Calculated properties

We ran PET-MAD, anharmonic (SCPH), static frequency at 300 K, on a structure that the potential relaxed and DFT didn't on Zr2ON2 in C2/m (temperature: 300) and found that its static frequency of the lowest optical mode at Γ at 300 K by SCPH in a learned potential is 80 cm⁻¹.